We ran PBEsol on CaI2 (space group P-3m1) and found that its volume is 40 Å³/atom.

When β-cadmium tellurite is calculated with revPBE+D3, the theoretical band gap is 2.7 eV. As measured, CdTeO3 (phase not stated) has a band gap of 3.9 eV (direct).